With DFT-r2SCAN, we obtain for an O atom (bonded to 2 In and 2 Zn at 2.02 to 2.19 Å) in amorphous InGaZnO4 of low density (5.53 g/cm³) (defect-free, quenched sample 7) (remark: such values missed their lab check; a learned potential made the glass) an oxygen-17 quadrupolar coupling C_Q of 1.45 MHz and a η (EFG) of 0.32.

With rev-vdW-DF2, we obtain for adsorbed SiI<sub>2</sub>OH on the Ru/Si-terminated (110) surface of CsCl-type RuSi a minimum adsorbate–surface Si–Ru distance of 2.31 Å, a minimum adsorbate–surface I–Ru distance of 2.80 Å, an O–H bond distance in the adsorbate of 0.97 Å, an O–Si bond distance in the adsorbate of 1.65 Å and a maximum Si-I bond length within the adsorbate of 2.79 Å.